* SnO (space group Cmcm): HSE06+D3 theoretical E_gap 1.4 eV; vs measured: SnO (P4/nmm): band gap = 0.7 eV (indirect, approximate)
* Mo₃Li₂Se₄ (space group P1̄): r²SCAN net spin moment 0.0 μB/atom
* CdZn3Te4 (space group I-42m): r2SCAN+rVV10 formation energy per atom -0.5 eV atom⁻¹
* Mn₈Si₂B₃ (space group Pmmn): r²SCAN B0 153 GPa
* Fe5As4 (space group I4/m), transition: Curie: r2SCAN linear response mean-field TC from linear-response exchange parameters 1438 K, θCW (linear response) 1365 K, energy width of the spin-wave dispersion from a linear-response (LR) calculation 711 meV, magnon stiffness (linear response) 317 meV Å²
* Hf12Al4C9 (space group C2/m): r²SCAN volume 14 Å3/atom
* NbSn3 (space group P42/mnm): GGA-PBEsol volume 25 Å3/atom
* InLi₅Te₃ (space group P3̄m1): r2SCAN+rVV10 calculated density 3.94 g/cm3, decomposition energy (negative if stable) 35 meV per atom, cohesive energy of the solid 3.02 eV atom⁻¹
* Nb₂Ta₇KC₉ (space group P4/mmm), Heᵢ center: r²SCAN interstitial helium binding energy -0.69 eV, effective volume of one added helium atom 1.1 Å^3, change in total magnetic moment of the cell on adding one He atom 0.00 Bohr magnetons
* CuMnS2 (space group Pnma): r²SCAN highest magnetic moment on any atom 3.62 Bohr magnetons, spontaneous magnetization 0.00 T, magnitude of the spin polarisation P at the Fermi energy 0.00 %, energy of the lowest non-ferromagnetic order relative to the ferromagnetic state -39 meV per magnetic atom
* BaCu3 (space group Pmmn): a learned potential, on a structure that the potential relaxed and DFT didn't mean atomic volume of the structure optimised with a machine-learned potential and not with DFT 21.24 Å3/atom, MLIP formation energy (MLIP-relaxed structure, no DFT relaxation) 0.002 eV atom⁻¹, machine-learned force field energy above the hull of competing phases (MLFF-optimised geometry, not optimised by DFT) 24 meV per atom
* Th2(CN2)N2 (space group P-3m1): HSE net spin moment 0.0 μB/atom
* γ-Ni₃₁Si₁₂: r²SCAN B0 223 GPa
* Ag₂BaSiSe₄ (space group I4̄2m): r2SCAN+rVV10 calculated density 5.63 g/cm3, decomposition energy (negative if stable) -10 meV per atom, cohesive energy of the solid 3.94 eV atom⁻¹; vs measured: density = 5.631 g/cm³ (tetragonal, calculated from X-ray cell)
* BiNi₄Ta (space group P4/nmm): r²SCAN volume 15 Å3/atom
* Pt₂Ni₃Co (space group P2/m): r²SCAN theoretical E_gap 0.0 eV